DFT results

Compound	Symmetry	Case	Functional	Remark	Result
Cd<sub>4</sub>S<sub>2</sub>TeSe	No. 121	-	Stillinger-Weber (force field)	-	average volume per atom 27.7 Å^3/atom
AlInGaP<sub>3</sub>	No. 7	(2+2) SL	MACE-MPA-0 (machine-learned potential)	-	bulk modulus B<sub>0</sub> 81 GPa
ordered In<sub>0.5</sub>Ga<sub>0.5</sub>Te	-	two-dimensional structure, bilayer, one layer rotated by 180°, Te directly above Te	PBE0+D3(BJ)-ATM	-	computed energy gap 2.40 eV
Fe<sub>2</sub>CoAu	No. 47	-	EAM (force field)	doubtful: it relaxed to a cell whose proportions differ from the given one's by over 8%	average volume per atom 12.8 Å^3/atom
SnPbSSe	No. 156	(1+1) SL	PET-MAD-S 1.6 (machine-learned potential)	-	C44 18.53 GPa; maximum zone-centre vibrational frequency of the computational cell 201.3 1/cm
MnFeS<sub>2</sub>O<sub>8</sub>	No. 38	(2+2) SL	MACE-MPA-0 (machine-learned potential)	-	VRH shear modulus G 28.64 GPa; Hill-averaged Young's modulus 74.35 GPa; Poisson's ratio from the Hill-averaged bulk and shear moduli 0.298; aggregate compressional wave velocity V<sub>P</sub> 5.483 km/s; v<sub>t</sub> (polycrystal) 2.941 km/s; θ<sub>D</sub>^el 419.6 K
Ti<sub>2</sub>TaNbRu<sub>4</sub>	No. 123	(2+2) SL	DFT (PBE)	-	average volume per atom 15.3 Å^3/atom
WVN2	Pmma	-	DFT (PBEsol)	-	density of states within about 0.4 eV of the Fermi energy 0.477 states/eV per atom
ScN	Fm-3m	-	DFT (PBEsol)	-	density of states within about 0.4 eV of the Fermi energy 0.042 states/eV per atom
Si<sub>3</sub>H	-	two-dimensional structure	DFT-LDA	-	VBM depth below vacuum 4.74 eV
MoVS<sub>2</sub>Te<sub>2</sub>	No. 156	-	DFT-LDA	-	density of states within about 0.4 eV of the Fermi energy 0.419 states/eV per atom; spin polarization near the Fermi level -18.04 %; largest on-site spin moment 0.525 μB
CoNi2Cu3	P3m1	-	MACE-MPA-0 (machine-learned potential)	-	average volume per atom 11.4 Å^3/atom
fcc Pd	-	-	vdW-DF-cx	doubtful	density of states within about 0.4 eV of the Fermi energy 1.632 states/eV per atom
BaSrMn2O6	P-3m1	2 + 2 superlattice	DFT-LDA	not the ground state	largest on-site spin moment 2.566 μB
InGaSeTe	-	sheet, two layers, turned 180°, Se over Te	PBE+D3(BJ)	doubtful	VBM depth below vacuum 4.62 eV
TaTiNb<sub>2</sub>Re<sub>4</sub>	No. 11	(2+2) SL	MACE-MPA-0 (machine-learned potential)	-	VRH shear modulus G 114.3 GPa; Hill-averaged Young's modulus 304.4 GPa; Poisson's ratio from the Hill-averaged bulk and shear moduli 0.332; aggregate compressional wave velocity V<sub>P</sub> 5.494 km/s; v<sub>t</sub> (polycrystal) 2.758 km/s; θ<sub>D</sub>^el 365.4 K
Nb<sub>3</sub>In	No. 223	-	DFT-LDA	-	density of states within about 0.4 eV of the Fermi energy 1.353 states/eV per atom
CeLaTa<sub>2</sub>S<sub>2</sub>	No. 99	-	SevenNet-l3i5 (machine-learned potential)	-	ΔE<sub>f</sub> -0.75 eV per atom
MoTe<sub>2</sub>	-	two-dimensional structure, double layer, interlayer rotation 180°, Te at the Mo top site	r2SCAN meta-GGA	-	VBM depth below vacuum 4.97 eV
Ga4P2SbAs	Cm	1 + 1 superlattice	GFN1-xTB (tight binding)	-	VRH shear modulus G 31.37 GPa; Hill-averaged Young's modulus 80.59 GPa; maximum zone-centre vibrational frequency of the computational cell 306.1 1/cm
ZrCrCN	P3m1	-	DFT (PBEsol)	-	lattice parameter along the a axis 3.019 Å; c 5.396 Å; density 6.599 g/cm^3; mean nearest-neighbour (NN) spacing 2.137 Å; average bond length from Zr to its 6 closest atoms 2.302 Å
TaNbCN	No. 25	(2+2) SL	DFT (PBE)	-	density of states within about 0.4 eV of the Fermi energy 0.522 states/eV per atom
ordered In<sub>0.5</sub>Ga<sub>0.5</sub>S	-	two-dimensional structure, double layer, interlayer rotation 180°, S at the In top site	PBE+D3(BJ)	doubtful	CBM depth below vacuum 4.85 eV
CoPdNi2	P2/m	-	PET-OMat-S (machine-learned potential)	-	bulk modulus B<sub>0</sub> 175 GPa